We ran PBE on the (100) surface plane of ScNbSi2 [#31] (9.2 Å slab) and found that its E_vac − E_F is 3.7 eV.
When the (100) surface of Fe2Ni [C2/m] (12.3 Å film) is calculated with PBEsol, the E_vac − E_F is 5.0 eV.
When a slab cut parallel to the (10-10) plane of SnCu (around 11 angstroms thick, outermost tin swapped out for titanium) is calculated with RPBE, the E_vac − E_F is 4.4 eV.
When the (100) surface plane of Ni4As3Bi [#44] (3.7 Å slab) is calculated with r2SCAN, the E_vac − E_F is 4.6 eV.
We ran PBE on the (010) surface of TiMo4 [Fmmm] (6.8 Å film) and found that its E_vac − E_F is 4.7 eV.
When the (100) surface plane of Pd2GeSi [#31] (3.4 Å slab) is calculated with PBE, the E_vac − E_F is 4.6 eV.
We ran PBE+D2 on the (10-10) surface plane of MoCrC2 [#164] (7.3 Å slab) (remark: doubtful) and found that its E_vac − E_F is 4.6 eV.
We ran LDA on the (100) surface plane of RhNiAs [#129] (3.6 Å slab) and found that its E_vac − E_F is 4.9 eV.